Hf3S5Se (space group R3, #146), freestanding sheet, layer count 3 / GGA-PBEsol / electron affinity χ 5.20 eV
NaCl, (001) film, about 14 Å thick, with K for the outermost Na / HSE06@PBE / electron affinity χ 0.71 eV
PbSiC2 (space group P3m1, #156), (11-20) surface plane, film 3.4 angstroms in thickness / LDA / electron affinity χ 4.48 eV
3R-MoS2, freestanding sheet, 1L / PBE0@PBE / electron affinity χ 3.46 eV; vs lab value: MoS2 (P63/mmc): electron affinity 4 eV
GeSc2Se2Te2 (space group Imm2), (010) surface, 8.6 Å film / optB88-vdW / electron affinity χ 4.10 eV
tetragonal ZrO2, (100) surface plane, film 3.6 angstroms in thickness / PBE0@PBE / electron affinity χ 1.52 eV; vs lab value: ZrO2 (phase not stated): electron affinity 2.5 eV
wurtzite GaAs (space group P63mc), (11-20) surface, 4.0 Å film / HSE / electron affinity χ 3.44 eV; vs lab value: GaAs (F-43m): electron affinity 4.07 eV (p-type)
MgO (space group Fm-3m), (110) surface, 6.0 Å film / GGA-PBE / electron affinity χ 2.77 eV; vs lab value: MgO (Fm-3m): electron affinity 1 eV
AlB2N3 (space group I-4m2), (100) surface, 8.1 Å film / PBEsol+D3 / electron affinity χ 3.94 eV
wurtzite BN, (10-10) surface plane, film 11.0 angstroms in thickness / HSE / electron affinity χ 2.03 eV; vs lab value: BN (cubic, F-43m): electron affinity -0.3 eV
In3P2Sb (space group I-4m2), (100) surface, 8.6 Å film / HSE06+D3(BJ) / electron affinity χ 3.67 eV
LiAsSe2 (space group C2/m, #12), (110) surface plane, film 5.4 angstroms in thickness / GGA-PBEsol / electron affinity χ 4.76 eV
W2MoS6, freestanding sheet / PBEsol0 / electron affinity χ 3.56 eV
Cu3In2AlO6 (space group C2/m, #12), (100) surface plane, film 7.0 angstroms in thickness / GGA-PBEsol / electron affinity χ 5.49 eV
InGaNAs (space group P3m1, #156), (11-20) surface plane, film 7.5 angstroms in thickness / r²SCAN / electron affinity χ 4.41 eV
theta-Al2O3, (100) surface plane, film 22.9 angstroms in thickness / GGA-PBEsol / electron affinity χ 2.50 eV; vs lab value: Al2O3 (amorphous): electron affinity 3 eV